First-principles data

formula, symmetry, system, theory, remark, result
an extra Ir atom in hydrogenated amorphous silicon carbonitride (SiCN:H) with 39% H, -, "charge +1, mean over cells", r2SCAN, the glass is a bond-switching model, Q_Bader(Ir) at the initial minimum of the migration path -0.51 e; total magnetisation at the starting point of the migration path 0 μ_B; nearest-neighbour distance of Ir in the initial state of migration 1.60 Å; strain energy of the glass in the initial state of migration 6.00 eV
Zr(N(CH3)2)2 adsorbed on Si-terminated ZrSi2(021) (axes c < a < b), -, -, rev-vdW-DF2, -, net QTAIM charge on the adsorbate 0.60 e; Δφ on adsorption at 0.92 nm² per adsorbate -1.33 eV; highest adsorbate normal-mode frequency (harmonic approximation) 2997 1/cm
melt-quenched amorphous InGaZnO4 (quench rate 270 K/ps), -, "O atom (bonded to 1 In, 1 Ga and 2 Zn; 3.98 Å from the defect) at interstitial H (charge -1; as a hydroxyl; nearest metals Ga at 2.6 Å, Zn at 2.6 Å, Ga at 2.7 Å, Zn at 2.7 Å and In at 3.0 Å)", HSE06 on r2SCAN geometries, "such values missed their lab check; a learned potential made the glass; it may ionize in a larger cell; metals trap two of the electrons, and in HSE06 such forms are almost never as stable as charge +1; includes a lasting rearrangement of the glass", C_Q(¹⁷O) -3.16 MHz
clean cobalt (0001) versus OH-terminated amorphous SiO2 (4.1 OH/nm²), -, "initial uptake of trimethylaluminium with no inhibitor, 10 Pa precursor partial pressure", transition-state theory on r2SCAN+rVV10 (no better than guessing on published processes), "this method missed its lab check on sticking probabilities; first steps on ideal surfaces, not a film's selectivity; one patch of a glass that a learned potential made; the slab has a lower form; this approach missed its lab check on selectivity; uptake on Co(0001) may be too high", log10 of the uptake rate ratio of Co(0001) to SiO2 at 150 °C 0.0; log10 of the uptake rate ratio of Co(0001) to SiO2 at 250 °C -0.1
clean TiN(100) surface, -, "reaction Ru(EtCp)2 → C14H17Ru* + H* (by C-H scission, on the surface's metal atoms; Ru(EtCp)2 = bis(ethylcyclopentadienyl)ruthenium), A = 1.16 nm² per cell", r2SCAN+rVV10, crowded by its periodic images, C–H separation at the saddle point for the bond that breaks 2.07 Å; lower bound on ν_imag of the transition state 85 1/cm; ZPE contribution to the energy of the transition state measured from the separated reactants -0.23 eV
m-HfO2, -, "nearest-neighbor C_O–C_O pair, charge -1, spin 1/2, on the O site with 4 Hf at a mean 2.20 Å and the O site with 3 Hf at a mean 2.08 Å, about C1 symmetry, nucleus: Hf with 6 O at 2.02 to 2.51 Å and 1 C at 2.23 Å, 2.23 Å from the atom with the most spin", DD-PBE0 on HSE06 geometries, "hardly checked against measurements for such a metal; the orbital term is left out, and may be large; the isotropic part lacks core polarization", A_iso(¹⁷⁷Hf) -26.1 MHz; ¹⁷⁷Hf dipolar HFC A_dip (A∥ = A_iso + 2A_dip) 2.79 MHz
reaction IrCl2(NH2)(g) + e⁻ → IrCl2⁻(g) + NH2⁺(g) + e⁻, -, -, ωB97M-V//ωB97X-D3(BJ), not checked against measurements, thermochemical threshold at 0 K 10.60 eV
AlN, -, "nearest-neighbor O_N–V_Al pair, lowest-energy structure taken separately for each charge", HSE06, not checked against measurements, "algebraically smallest eigenvalue of P_ij, the elastic dipole tensor, in the -1 charge state with E_F at the valence-band edge (positive if the crystal expands) -3.3 eV; elastic dipole tensor, middle principal component, q = -1, E_F at VBM, positive if the defect expands the lattice 5.8 eV; largest elastic dipole eigenvalue at charge -1, Fermi energy at the valence-band maximum (positive if the lattice expands) 10.2 eV"
gas-phase reaction Ti(OMe)3(OiPr) → Ti(OMe)3 + OiPr, -, -, r2SCAN-D4//PBE0-D3(BJ), not checked against measurements, bond dissociation enthalpy at 298 K 403.0 kJ/mol
the gas-phase reaction FeCpCl(CO)2 → FeCl(CO)2 + Cp, -, -, PBE0-D3(BJ), -, "shortest Fe-C separation between the reactant's central atom and its leaving ligand 2.074 Å; r_max(Fe–C), leaving ligand, reactant 2.111 Å; overall Wiberg-Mayer bond order between the leaving ligand and the rest of the complex 1.36; QTAIM charge of the leaving ligand in the reactant -0.12 e; electronic dissociation energy to unrelaxed fragments 411 kJ/mol"
"bare Si(100), with buckled dimers (p(2×2)) versus amorphous Si3N4 with 4.3 NH2 and 4.3 NH per nm²", -, "initial uptake of PH3 with no inhibitor, precursor at 10 Pa", transition-state theory on rev-vdW-DF2//r2SCAN+rVV10 (no better than guessing on published processes), "this method missed its lab check on sticking probabilities; first steps on ideal surfaces, not a film's selectivity; one patch of a glass that a learned potential made; the limits are for a further step that takes 1 s or no time; the slab has a lower form; this approach missed its lab check on selectivity; uptake on Si3N4 may be too low; uptake on bare Si may be too low", lower limit on log10 of the uptake rate on the bare Si surface normalized to that on Si3N4 at 400 °C 7.3; lower limit on log10 of the uptake rate on the bare Si surface normalized to that on Si3N4 at 500 °C 4.9; lower limit on log10 of the uptake rate on the bare Si surface normalized to that on Si3N4 at 600 °C 2.9; upper limit on the base-10 logarithm of the ratio of precursor uptake rates on bare silicon versus Si3N4 at 400 °C 17.1; upper limit on the base-10 logarithm of the ratio of precursor uptake rates on bare silicon versus Si3N4 at 500 °C 16.8; upper limit on the base-10 logarithm of the ratio of precursor uptake rates on bare silicon versus Si3N4 at 600 °C 15.3
"amorphous Si3N4 with 4.3 NH2 and 4.3 NH per nm², carrying the product of Mo(CO)6 → Mo(CO)5* + CO", -, "reaction Mo(CO)5* + H2 → Mo(CO)4(H2)* + CO, 1.16 nm² cell, gas at 10 Pa", transition-state theory on optB88-vdW//r2SCAN+rVV10, not checked against measurements; its edge-sharing tetrahedra may be unusually reactive; one patch of a glass that a learned potential made; the ligand could probably leave far faster unaided; the slab has a lower form, "log10 of the net rate per site in s⁻¹ at 150 °C, for this reaction in the absence of competing ones -10.2; log10 of the net rate per site in s⁻¹ at 250 °C, for this reaction in the absence of competing ones -7.1; log10 of the net rate per site in s⁻¹ at 350 °C, for this reaction in the absence of competing ones -5.0; log10 of the net rate per site in s⁻¹ at 450 °C, for this reaction in the absence of competing ones -3.5"
"H-passivated Si(001)-2×1, except at the reaction site, with a single Ga atom in the closest non-bonded top-layer site of the same type", -, "reaction Si2H6(g) → SiH3* + SiH3* (dissociative adsorption) at the two atoms of one dimer (bare Si and bare Si), no H on Ga, 2.36 nm² surface cell", RPBE//r2SCAN+rVV10, not checked against measurements, "E_ads before reaction (negative = bound) 0.17 eV; overall reaction energy, from the separated reactants to the product -1.90 eV"
MgO, Fm-3m, "Os on Mg's site, in its lowest form at each charge", DD-r2SCAN, not checked against measurements, "(+1/+2) CTL above the VBM 3.48 eV; pressure dependence of the (+2/+1) level above E_V, d(E_T − E_V)/dP -16 meV/GPa; rate of change with pressure of E_C − E_T for the (+2/+1) level 80 meV/GPa"
"loss of a C atom from CCHCHCHC* to the Ru(10-11) surface, leaving CHCHCHC* + C*", -, -, RPBE//rev-vdW-DF2, -, activation barrier relative to the adsorbed reactant 1.30 eV
clean W(110) surface, -, "reaction Mo(CO)6 → Mo(CO)5* + CO* at a full inhibitor layer of trimethylamine (bound by NMe3 → C3H8N* + ½ H2; 3.4 per nm²), A = 1.48 nm² per cell", optB88-vdW//r2SCAN+rVV10, "not checked against measurements; other bonds change too; the inhibitors move aside, over an unknown barrier", ΔE_rxn (separated reactants → adsorbed products) -3.49 eV